Relaxed structures from a DFT study of interstitial H near the interface of amorphous La2O3 on amorphous HfO2

They can include metastable forms and reference structures, such as a clean host or a free molecule. Learned potentials proposed many of the starting structures, and made any amorphous part.

A periodic cell (HHf40La36O134, charge +1), relaxed in HSE06:
211
Lattice="11 0 0 0 11 0 0 0 24.8596" pbc="T T T"
La 1.989 9.172 0.12
La 1.19 4.67 0.317
O 4.435 6.162 0.301
O 8.301 2.182 0.371
Hf 9.676 7.119 0.358
O 0.59 7.388 0.869
La 7.6 10.529 0.917
O 0.739 10.838 0.898
La 4.401 1.943 1.111
O 0.33 3.006 1.512
La 7.609 4.361 1.488
O 8.865 8.507 1.474
O 5.919 8.597 1.573
O 9.54 5.607 1.705
O 2.901 8.555 2.072
O 6.037 0.603 2.273
O 3.769 3.775 2.389
La 4.041 5.968 2.836
La 0.784 0.792 2.993
O 6.385 5.727 3.053
O 3.275 0.823 3.163
La 4.575 9.777 3.227
La 0.792 7.969 3.313
La 7.711 7.705 3.447
O 9.522 0.186 3.459
O 8.173 3.499 3.561
La 10.639 4.271 3.7
O 1.593 5.893 3.759
La 7.589 1.267 4.01
La 3.488 2.76 4.547
O 9.753 7.851 4.497
O 6.585 9.373 4.511
O 1.101 10.002 4.486
O 1.007 2.587 4.554
O 4.276 4.947 5.032
O 3.861 8.26 5.044
O 5.794 2.279 5.273
La 6.586 4.543 5.279
La 9.889 10.085 5.68
O 7.326 6.675 5.83
O 10.095 4.391 5.877
O 8.434 0.869 6.185
La 2.674 10.494 6.219
La 2.605 6.416 6.303
La 5.679 8.273 6.54
O 0.68 7.609 6.613
La 9.606 6.564 6.655
O 2.849 1.972 6.772
La 0.522 2.668 6.927
O 5.106 10.507 7.137
O 0.586 10.91 7.168
La 6.574 1.273 7.411
O 1.711 4.569 7.667
O 9.164 8.817 7.68
O 6.444 3.609 7.89
O 4.315 5.926 7.873
O 3.047 8.839 7.86
La 3.939 3.556 8.245
La 0.661 8.93 8.534
O 9.59 5.845 8.953
O 5.893 8.183 9.118
O 0.355 2.49 9.383
La 4.363 10.084 9.377
O 4.519 1.456 9.546
O 7.403 0.24 9.56
La 7.652 4.769 9.56
La 8.038 8.997 9.662
La 0.668 5.043 9.861
La 4.027 6.746 9.935
O 1.747 7.172 10.002
O 2.089 10.426 10.046
La 9.689 0.979 10.254
O 2.886 4.066 10.33
O 10.239 9.624 10.419
O 8.537 3.015 10.582
La 2.111 1.548 10.666
O 5.821 4.149 11.15
La 6.243 1.844 11.276
O 3.93 8.671 11.59
La 1.355 8.881 11.755
O 8.02 5.686 11.893
O 0.076 1.466 12.239
O 8.403 1.023 12.325
O 4.441 5.963 12.303
O 10.838 7.139 12.343
O 7.546 9.347 12.254
O 3.794 1.689 12.355
O 0.958 4.686 12.387
La 3.198 4.001 12.677
La 9.502 3.265 12.89
Hf 6.356 5.127 12.855
La 8.719 7.558 13.058
Hf 4.26 7.731 13.318
O 1.973 10.745 13.271
O 7.142 3.243 13.355
O 5.95 0.72 13.577
O 2.264 7.494 13.559
Hf 7.825 10.725 13.609
O 6.258 7.165 13.661
Hf 0.779 6.167 13.784
Hf 3.837 0.344 13.93
Hf 0.267 0.566 14.082
O 9.819 9.975 14.084
O 4.449 9.456 14.435
O 5.189 4.343 14.455
O 9.835 1.825 14.708
O 1.477 2.283 14.721
O 10.611 4.6 14.73
O 7.893 5.82 14.844
H 2.443 2.175 14.869
O 2.389 5.041 14.877
Hf 6.266 2.39 14.969
O 10.319 7.277 15.002
O 4.086 1.959 15.052
O 7.656 9.004 15.364
O 4.481 7.073 15.475
O 7.575 0.746 15.584
Hf 6.571 7.147 15.739
O 2.757 10.845 15.935
O 7.998 3.273 16.059
Hf 1.093 3.861 16.099
Hf 4.127 4.9 16.102
Hf 9.396 5.536 16.132
Hf 9.734 8.977 16.053
O 10.997 10.952 16.158
Hf 3.971 9.131 16.422
O 5.181 0.107 16.497
Hf 9.301 1.477 16.688
O 5.425 3.019 16.842
O 2.902 3.431 16.852
O 0.411 5.707 16.903
O 8.673 7.257 17.017
Hf 6.856 10.295 17.057
Hf 3.774 1.518 17.208
O 10.694 2.932 17.217
O 5.928 5.579 17.188
O 2.271 8.379 17.23
O 5.797 8.498 17.186
O 8.849 10.428 17.425
O 3.343 6.031 17.63
Hf 1.458 10.342 17.557
O 10.867 8.918 17.731
Hf 7.092 3.667 17.842
O 8.736 4.919 17.997
O 1.851 1.362 18.054
O 7.867 1.799 18.186
Hf 1.456 6.656 18.336
O 3.522 10.338 18.265
O 1.43 4.493 18.988
Hf 4.835 6.243 18.965
O 6.265 10.309 18.998
O 10.109 1.04 19.088
O 4.629 1.695 19.156
Hf 0.578 2.616 19.191
Hf 8.888 6.507 19.215
O 8.492 8.487 19.247
Hf 9.863 9.993 19.337
O 6.849 6.517 19.611
O 0.932 10.291 19.574
O 10.861 6.952 19.656
O 4.459 4.555 19.836
O 7.043 3.421 19.851
Hf 4.49 10.796 19.964
O 2.716 6.642 20.074
O 4.793 7.923 20.093
Hf 6.693 8.616 20.161
O 9.943 3.281 20.313
Hf 8.439 1.848 20.351
Hf 5.282 2.852 20.804
Hf 2.44 4.669 20.82
O 8.505 10.746 20.791
O 1.728 2.612 20.857
O 3.167 9.643 21.148
O 9.07 5.855 21.284
O 10.358 9.108 21.262
O 5.748 9.947 21.414
O 0.652 5.197 21.502
Hf 1.242 9.936 21.488
O 6.725 1.683 21.639
O 4.142 1.055 21.667
O 7.577 7.937 21.808
Hf 3.632 7.649 21.862
O 3.74 3.5 22.029
Hf 10.834 7.012 21.952
Hf 10.122 4.024 22.278
O 6.129 4.239 22.314
O 9.099 2.185 22.411
O 1.555 8.116 22.436
Hf 7.37 5.942 22.523
Hf 8.587 9.557 22.549
O 3.015 5.839 22.565
O 1.114 0.433 22.697
O 5.398 6.684 22.707
Hf 2.5 2.012 22.83
Hf 5.017 10.713 23.138
O 0.648 3.114 23.381
O 8.412 4.389 23.42
O 9.711 8.064 23.378
Hf 7.28 2.564 23.508
Hf 4.519 4.766 23.627
O 10.627 5.736 23.661
O 4.121 8.819 23.653
O 6.71 9.432 23.84
O 9.089 10.722 23.987
O 3.394 0.587 24.14
O 6.082 0.981 24.21
O 3.084 3.394 24.381
O 7.433 6.618 24.466
La 10.491 1.418 24.588
Hf 5.699 7.742 24.662
O 5.874 3.629 24.781

A periodic cell (HHf40La36O134, net moment 1 μB), relaxed in HSE06:
211
Lattice="11 0 0 0 11 0 0 0 24.8596" pbc="T T T"
La 1.953 9.207 0.074
La 1.169 4.731 0.31
O 4.445 6.205 0.298
Hf 9.642 7.156 0.324
O 8.284 2.224 0.366
O 0.564 7.418 0.838
La 7.592 10.568 0.898
O 0.713 10.881 0.864
La 4.387 1.968 1.097
O 0.305 3.05 1.495
La 7.582 4.385 1.485
O 8.853 8.553 1.455
O 5.914 8.629 1.554
O 9.49 5.666 1.705
O 2.865 8.607 2.03
O 6.018 0.619 2.267
O 3.819 3.777 2.402
La 4.019 5.992 2.847
La 0.765 0.783 2.978
O 6.368 5.745 3.058
O 3.251 0.826 3.167
La 4.558 9.783 3.196
La 0.771 7.951 3.271
O 9.498 0.205 3.448
La 7.706 7.714 3.414
O 8.125 3.499 3.551
O 1.552 5.846 3.596
La 10.618 4.264 3.672
La 7.555 1.265 4.018
O 0.987 2.578 4.533
La 3.461 2.768 4.54
O 9.741 7.839 4.472
O 6.592 9.394 4.495
O 1.074 9.986 4.459
O 4.242 4.96 5.028
O 3.885 8.183 4.952
O 5.769 2.289 5.29
La 6.553 4.549 5.256
La 9.856 10.063 5.653
O 7.311 6.67 5.806
O 10.069 4.366 5.855
O 8.414 0.853 6.187
La 2.644 10.498 6.187
La 2.625 6.422 6.376
La 5.675 8.275 6.49
La 9.581 6.526 6.649
O 0.652 7.548 6.593
O 2.816 1.921 6.745
La 0.492 2.647 6.917
O 5.082 10.486 7.11
O 0.556 10.867 7.138
La 6.556 1.244 7.426
O 1.696 4.517 7.645
O 9.146 8.79 7.655
O 3.02 8.785 7.754
O 4.313 5.842 7.887
O 6.425 3.543 7.963
La 3.904 3.486 8.256
La 0.625 8.897 8.498
O 9.57 5.793 8.938
O 5.877 8.139 9.068
La 4.322 10.013 9.345
O 0.366 2.411 9.369
O 7.39 0.207 9.56
O 4.479 1.377 9.555
La 7.65 4.713 9.606
La 8.003 8.949 9.652
La 0.655 4.987 9.886
O 1.775 7.084 9.923
La 4.068 6.644 9.973
O 2.062 10.35 9.986
La 9.653 0.913 10.251
O 2.897 4.082 10.316
O 10.209 9.535 10.399
O 8.611 2.994 10.629
La 2.06 1.447 10.712
O 5.824 4.084 11.217
La 6.182 1.793 11.324
O 3.923 8.572 11.536
La 1.395 8.717 11.691
O 8.011 5.658 11.884
O 10.985 1.364 12.181
O 7.47 9.296 12.2
O 3.796 1.712 12.319
O 4.504 5.952 12.319
O 10.859 6.993 12.279
O 8.354 0.997 12.398
O 0.931 4.543 12.381
La 3.233 3.982 12.663
La 9.477 3.174 12.889
Hf 6.377 5.118 12.925
La 8.743 7.529 13.022
O 1.955 10.612 13.065
Hf 4.298 7.741 13.34
O 7.154 3.225 13.411
O 2.311 7.314 13.513
O 5.893 0.73 13.6
Hf 7.708 10.637 13.609
O 6.291 7.157 13.686
Hf 0.766 6.065 13.785
Hf 0.303 0.376 13.978
Hf 3.64 0.485 13.969
O 9.669 9.966 13.994
O 4.345 9.549 14.349
O 1.767 1.854 14.409
O 5.186 4.394 14.511
O 10.618 4.502 14.71
O 7.933 5.782 14.85
O 2.302 4.797 14.854
O 10.328 7.229 14.886
O 10.254 1.85 14.962
Hf 6.271 2.342 14.999
O 4.248 2.001 15.116
O 7.666 8.998 15.391
O 4.52 7.219 15.483
O 7.661 0.82 15.56
Hf 1.051 3.243 15.628
O 0.44 10.142 15.698
Hf 6.627 7.099 15.776
Hf 9.839 8.88 15.975
O 2.868 10.897 15.968
O 8.061 3.343 16.15
Hf 4.015 4.717 16.149
Hf 9.433 5.339 16.207
Hf 4.095 9.156 16.369
O 5.303 0.08 16.52
Hf 9.267 1.639 16.824
O 2.745 3.278 16.821
O 5.374 3.054 16.909
O 0.237 5.933 16.961
O 8.653 7.15 16.999
H 0.463 1.09 17.115
Hf 6.976 10.3 17.089
Hf 3.787 1.474 17.175
O 10.68 3.185 17.209
O 5.898 5.567 17.201
O 5.877 8.504 17.241
O 2.412 8.366 17.253
O 9.036 10.533 17.284
Hf 1.498 10.195 17.486
O 3.315 5.958 17.593
O 10.87 8.863 17.782
Hf 7.023 3.738 17.91
O 1.699 1.332 17.956
O 8.702 4.899 18.11
O 7.741 1.811 18.219
Hf 1.408 6.649 18.294
O 3.524 10.428 18.266
Hf 4.802 6.301 18.922
O 10.037 1.181 19.029
O 1.421 4.622 19.037
O 6.294 10.379 19.004
Hf 0.563 2.783 19.147
Hf 8.897 6.606 19.129
O 8.456 8.613 19.121
O 4.593 1.74 19.165
Hf 9.869 10.092 19.273
O 0.905 10.364 19.525
O 6.854 6.579 19.587
O 10.845 6.992 19.709
O 4.484 4.609 19.831
O 7.033 3.475 19.899
O 4.788 8.002 20.043
Hf 4.504 10.842 19.953
O 2.768 6.687 20.081
Hf 6.688 8.657 20.123
O 9.962 3.343 20.322
Hf 8.429 1.913 20.372
O 1.744 2.673 20.797
Hf 5.252 2.891 20.808
Hf 2.447 4.749 20.838
O 8.535 10.83 20.771
O 3.161 9.699 21.127
O 10.339 9.169 21.219
O 9.063 5.887 21.285
Hf 1.227 9.988 21.433
O 5.753 9.98 21.413
O 0.664 5.254 21.542
O 4.132 1.1 21.664
O 6.7 1.719 21.651
Hf 3.63 7.705 21.82
O 7.611 7.99 21.756
Hf 10.809 7.07 21.912
O 3.724 3.55 22.033
Hf 10.102 4.098 22.28
O 6.105 4.284 22.322
O 9.078 2.252 22.406
O 1.544 8.169 22.39
Hf 7.359 5.985 22.485
Hf 8.59 9.617 22.515
O 3.019 5.905 22.585
O 1.096 0.481 22.653
O 5.399 6.754 22.673
Hf 2.477 2.058 22.808
Hf 5.005 10.757 23.124
O 0.64 3.158 23.361
O 8.379 4.436 23.421
O 9.727 8.145 23.365
Hf 7.255 2.611 23.505
Hf 4.503 4.812 23.632
O 4.108 8.875 23.647
O 10.587 5.778 23.668
O 6.705 9.475 23.821
O 9.064 10.79 23.958
O 3.367 0.638 24.118
O 6.061 1.018 24.216
O 3.067 3.448 24.382
O 7.434 6.682 24.427
La 10.475 1.471 24.568
Hf 5.69 7.791 24.631
O 5.855 3.66 24.783

A periodic cell (HHf40La36O134, charge -1), relaxed in HSE06:
211
Lattice="11 0 0 0 11 0 0 0 24.8596" pbc="T T T"
La 1.956 9.19 0.109
La 1.2 4.715 0.308
O 4.431 6.162 0.329
O 8.278 2.19 0.384
Hf 9.661 7.129 0.366
O 0.567 7.408 0.898
La 7.589 10.538 0.904
O 0.718 10.868 0.869
La 4.412 1.931 1.11
O 0.328 3.038 1.502
La 7.578 4.355 1.506
O 8.826 8.527 1.455
O 5.901 8.577 1.59
O 9.49 5.632 1.727
O 2.879 8.612 2.058
O 6.041 0.579 2.28
O 3.92 3.745 2.432
La 4.075 5.958 2.885
La 0.814 0.763 2.979
O 3.291 0.818 3.123
O 6.408 5.717 3.079
La 4.582 9.764 3.226
La 7.724 7.689 3.428
La 0.861 7.925 3.359
O 9.559 0.185 3.461
O 8.17 3.463 3.562
O 1.608 5.793 3.601
La 10.647 4.24 3.653
La 7.61 1.23 4.011
O 1.039 2.567 4.506
La 3.524 2.728 4.547
O 9.772 7.848 4.454
O 6.615 9.368 4.516
O 1.157 9.995 4.475
O 3.917 8.117 4.95
O 4.301 4.912 5.083
O 5.808 2.227 5.262
La 6.62 4.48 5.323
La 9.921 10.059 5.682
O 10.106 4.356 5.849
O 7.357 6.633 5.82
O 8.47 0.848 6.179
La 2.688 10.429 6.242
La 2.686 6.378 6.396
O 0.733 7.582 6.482
La 5.721 8.227 6.518
La 9.646 6.544 6.594
O 2.874 1.89 6.748
La 0.546 2.624 6.865
O 5.092 10.427 7.115
O 0.633 10.792 7.17
La 6.588 1.201 7.414
O 1.736 4.49 7.639
O 9.179 8.785 7.621
O 3.1 8.644 7.788
O 6.542 3.535 7.857
O 4.334 5.778 7.96
La 3.942 3.469 8.271
La 0.681 8.777 8.523
O 9.664 6.034 8.902
O 5.96 8.114 9.062
O 0.431 2.314 9.22
O 7.475 0.172 9.442
La 4.412 9.892 9.371
O 4.491 1.326 9.525
La 7.75 4.836 9.541
La 8.111 8.913 9.653
La 0.539 4.865 9.881
La 3.968 6.531 10.048
O 1.712 7.018 10.003
O 2.153 10.21 9.976
La 9.65 1.007 10.18
O 10.279 9.66 10.324
O 2.83 3.872 10.377
La 2.104 1.376 10.523
O 9.252 3.473 10.517
O 5.931 4.136 10.91
La 5.973 1.845 11.346
O 3.932 8.473 11.548
O 7.721 5.987 11.721
La 1.294 8.831 11.754
O 8.274 1.246 12.071
O 0.101 1.294 12.157
O 3.663 1.444 12.31
O 7.644 9.552 12.324
O 0.834 4.665 12.38
O 4.286 5.758 12.405
O 10.717 7.149 12.375
La 9.656 3.266 12.847
La 2.979 3.742 12.822
Hf 6.259 5.051 12.754
H 5.192 3.192 13.053
La 8.578 7.659 13.15
Hf 4.179 7.631 13.337
O 1.957 10.576 13.33
O 7.374 3.446 13.376
O 2.175 7.467 13.548
Hf 8.001 0.038 13.577
O 5.978 0.803 13.566
O 6.161 7.127 13.665
Hf 0.684 6.18 13.788
Hf 3.813 0.343 14.016
Hf 0.357 0.544 14.094
O 9.794 9.904 14.134
O 4.358 9.401 14.403
O 9.537 1.518 14.485
O 1.285 2.282 14.552
O 10.575 4.58 14.738
Hf 6.207 2.583 14.846
O 5.484 4.645 14.764
O 2.374 4.98 14.858
O 4.125 2.053 15.012
O 7.969 5.967 14.956
O 10.355 7.274 15.048
O 4.335 7.049 15.487
O 7.636 8.852 15.519
O 7.444 0.746 15.624
Hf 6.426 7.017 15.724
O 2.701 10.901 15.926
Hf 1.087 3.678 15.951
O 8.041 3.286 16.063
Hf 9.714 8.944 16.085
O 10.962 0.043 16.175
Hf 4.058 4.902 16.153
Hf 9.442 5.504 16.204
Hf 3.906 9.086 16.409
O 5.089 10.995 16.443
Hf 9.213 1.456 16.597
O 5.423 2.978 16.863
O 2.86 3.409 16.877
O 0.459 5.626 16.905
Hf 6.807 10.217 16.987
Hf 3.772 1.527 17.161
O 10.672 2.869 17.169
O 8.928 7.229 17.191
O 2.191 8.377 17.21
O 5.699 8.413 17.182
O 5.895 5.575 17.288
O 8.792 10.466 17.434
Hf 1.431 10.378 17.566
O 3.343 6.04 17.686
Hf 7.093 3.638 17.835
O 10.836 9.026 17.768
O 1.849 1.38 18.08
O 8.71 4.901 18.052
O 7.941 1.833 18.22
Hf 1.433 6.593 18.336
O 3.477 10.309 18.265
Hf 4.845 6.25 19.014
O 6.219 10.277 18.954
O 4.613 1.679 19.149
O 1.416 4.519 19.053
Hf 0.561 2.635 19.184
Hf 8.893 6.537 19.205
O 10.129 1.055 19.253
O 8.476 8.519 19.286
Hf 9.847 10.027 19.352
O 0.939 10.305 19.593
O 6.852 6.538 19.682
O 10.865 6.968 19.679
O 7.001 3.412 19.854
O 4.433 4.56 19.88
Hf 4.462 10.786 19.937
O 2.711 6.646 20.126
O 4.784 7.944 20.124
Hf 6.685 8.644 20.184
O 9.924 3.337 20.326
Hf 8.437 1.873 20.363
Hf 5.253 2.84 20.801
O 8.445 10.752 20.812
O 1.708 2.624 20.867
Hf 2.426 4.678 20.859
O 3.159 9.653 21.181
O 9.074 5.882 21.331
O 10.341 9.137 21.276
O 5.737 9.986 21.41
O 0.644 5.225 21.544
Hf 1.23 9.958 21.494
O 4.115 1.063 21.662
O 6.708 1.703 21.662
O 7.557 7.964 21.849
Hf 3.601 7.649 21.869
Hf 10.815 7.034 21.961
O 3.728 3.502 22.059
Hf 10.104 4.051 22.284
O 6.114 4.248 22.322
O 9.095 2.206 22.428
Hf 7.35 5.955 22.515
O 1.537 8.134 22.452
O 2.986 5.845 22.627
Hf 8.58 9.579 22.552
O 1.09 0.453 22.706
O 5.37 6.688 22.716
Hf 2.48 2.021 22.84
Hf 4.993 10.721 23.131
O 0.644 3.14 23.387
O 8.392 4.404 23.429
O 9.718 8.097 23.4
Hf 7.261 2.582 23.507
Hf 4.51 4.771 23.641
O 10.611 5.756 23.696
O 4.104 8.828 23.669
O 6.681 9.449 23.854
O 9.071 10.754 23.986
O 3.371 0.59 24.137
O 6.058 0.992 24.212
O 3.075 3.401 24.413
O 7.414 6.632 24.461
La 10.47 1.457 24.589
Hf 5.679 7.748 24.665
O 5.867 3.634 24.785

A periodic cell (HHf40La36O134, charge -1), relaxed in HSE06:
211
Lattice="11 0 0 0 11 0 0 0 24.8596" pbc="T T T"
La 1.964 9.217 0.065
La 1.184 4.733 0.295
O 4.456 6.207 0.307
Hf 9.655 7.162 0.324
O 8.294 2.228 0.379
O 0.576 7.426 0.845
La 7.596 10.573 0.894
O 0.724 10.885 0.869
La 4.398 1.973 1.089
O 0.314 3.058 1.502
La 7.598 4.387 1.483
O 8.863 8.558 1.458
O 5.923 8.624 1.561
O 9.498 5.678 1.719
O 2.872 8.615 2.031
O 6.02 0.619 2.271
O 3.813 3.778 2.405
La 4.028 5.989 2.843
La 0.772 0.787 2.979
O 6.373 5.742 3.06
O 3.255 0.823 3.181
La 4.565 9.784 3.196
La 0.778 7.954 3.269
La 7.712 7.712 3.407
O 9.507 0.209 3.453
O 8.135 3.502 3.555
O 1.562 5.854 3.624
La 10.631 4.266 3.674
La 7.562 1.27 4.015
O 0.993 2.578 4.539
La 3.467 2.767 4.545
O 9.743 7.841 4.47
O 6.599 9.389 4.497
O 1.073 9.985 4.456
O 4.25 4.963 5.027
O 3.882 8.194 4.961
O 5.773 2.287 5.28
La 6.555 4.546 5.262
La 9.854 10.062 5.652
O 7.311 6.666 5.81
O 10.074 4.36 5.857
O 8.407 0.85 6.184
La 2.643 10.489 6.186
La 2.624 6.412 6.376
La 5.676 8.275 6.494
La 9.585 6.523 6.646
O 0.655 7.548 6.59
O 2.821 1.917 6.746
La 0.5 2.638 6.927
O 5.07 10.485 7.103
O 0.552 10.866 7.131
La 6.547 1.242 7.425
O 1.694 4.509 7.648
O 9.14 8.785 7.652
O 3.012 8.782 7.76
O 4.305 5.835 7.894
O 6.418 3.538 7.955
La 3.89 3.477 8.288
La 0.617 8.893 8.5
O 9.575 5.791 8.922
O 5.866 8.152 9.056
La 4.311 10.015 9.348
O 0.382 2.396 9.384
O 7.395 0.209 9.544
O 4.482 1.374 9.557
La 7.651 4.718 9.602
La 7.995 8.943 9.657
La 0.637 4.974 9.903
O 1.752 7.088 9.93
La 4.046 6.643 9.98
O 2.049 10.345 9.985
La 9.637 0.918 10.257
O 2.889 4.116 10.331
O 10.198 9.535 10.392
O 8.663 3.038 10.644
La 2.032 1.411 10.787
O 5.816 4.089 11.199
La 6.163 1.805 11.334
O 3.905 8.575 11.531
La 1.376 8.724 11.698
O 7.92 5.779 11.8
O 10.961 1.302 12.199
O 7.457 9.322 12.188
O 3.813 1.737 12.319
O 4.481 5.956 12.315
O 10.827 6.997 12.275
O 8.316 1.01 12.379
O 0.895 4.527 12.383
La 3.219 3.989 12.679
La 9.492 3.125 12.931
Hf 6.362 5.144 12.903
La 8.71 7.553 13.024
O 1.989 10.665 13.012
Hf 4.264 7.749 13.347
O 7.145 3.248 13.393
O 2.276 7.314 13.489
O 5.875 0.733 13.603
Hf 7.69 10.654 13.612
O 6.252 7.185 13.675
Hf 0.735 6.065 13.778
Hf 0.339 0.341 14.028
Hf 3.664 0.511 13.987
O 9.636 10.003 14.02
O 1.768 1.879 14.388
O 4.287 9.542 14.373
O 5.189 4.433 14.504
O 10.612 4.499 14.729
O 2.286 4.834 14.844
O 7.904 5.798 14.801
O 10.254 1.832 14.938
O 10.281 7.187 14.887
Hf 6.28 2.377 15.006
O 4.258 2.051 15.102
O 7.618 8.995 15.356
O 4.468 7.176 15.473
O 0.559 9.897 15.54
O 7.649 0.831 15.552
Hf 1.058 3.251 15.631
Hf 6.589 7.107 15.757
Hf 9.85 8.877 15.97
O 2.837 10.974 15.971
O 8.066 3.367 16.127
Hf 4.018 4.77 16.133
Hf 9.398 5.368 16.18
Hf 4.017 9.152 16.399
O 5.268 0.097 16.5
Hf 9.311 1.572 16.834
O 2.756 3.319 16.79
O 5.389 3.084 16.91
H 0.007 0.617 16.979
O 0.188 5.949 17.009
O 8.613 7.162 16.986
Hf 6.926 10.276 17.042
Hf 3.795 1.52 17.207
O 10.741 3.094 17.218
O 5.905 5.585 17.199
O 5.819 8.491 17.212
O 2.346 8.387 17.264
O 8.951 10.491 17.294
Hf 1.455 10.343 17.452
O 3.325 5.982 17.608
O 10.839 8.939 17.764
Hf 7.056 3.727 17.906
O 1.901 1.385 18.113
O 8.721 4.898 18.093
O 7.787 1.832 18.227
O 3.543 10.38 18.249
Hf 1.424 6.661 18.295
Hf 4.827 6.297 18.928
O 1.454 4.593 19.039
O 6.297 10.342 18.981
O 10.039 1.174 19.09
Hf 0.639 2.712 19.118
Hf 8.928 6.596 19.125
O 4.668 1.727 19.172
O 8.486 8.583 19.163
Hf 9.875 10.095 19.258
O 0.91 10.372 19.526
O 6.879 6.573 19.599
O 10.872 7.014 19.712
O 4.498 4.606 19.835
O 7.056 3.48 19.908
Hf 4.509 10.825 19.933
O 2.775 6.688 20.093
O 4.813 7.986 20.06
Hf 6.713 8.655 20.136
O 9.989 3.339 20.335
Hf 8.461 1.922 20.373
O 1.756 2.683 20.847
Hf 5.276 2.884 20.808
Hf 2.456 4.738 20.835
O 8.518 10.82 20.78
O 3.171 9.69 21.124
O 10.35 9.179 21.228
O 9.082 5.899 21.282
Hf 1.238 9.996 21.424
O 5.759 9.986 21.406
O 0.681 5.267 21.548
O 4.134 1.094 21.66
O 6.714 1.725 21.671
Hf 3.634 7.7 21.818
O 7.615 7.996 21.789
Hf 10.824 7.079 21.915
O 3.754 3.552 22.04
Hf 10.124 4.093 22.264
O 6.128 4.287 22.333
O 9.098 2.246 22.427
O 1.556 8.175 22.395
Hf 7.378 5.987 22.486
Hf 8.609 9.626 22.511
O 3.028 5.903 22.6
O 1.112 0.478 22.662
O 5.41 6.747 22.685
Hf 2.491 2.061 22.802
Hf 5.017 10.762 23.118
O 0.65 3.164 23.374
O 8.401 4.44 23.417
O 9.748 8.154 23.374
Hf 7.27 2.618 23.504
Hf 4.52 4.818 23.627
O 4.12 8.877 23.648
O 10.602 5.787 23.675
O 6.707 9.483 23.83
O 9.074 10.791 23.967
O 3.383 0.632 24.128
O 6.069 1.026 24.221
O 3.08 3.448 24.384
O 7.448 6.682 24.434
La 10.483 1.478 24.567
Hf 5.7 7.793 24.63
O 5.867 3.665 24.794
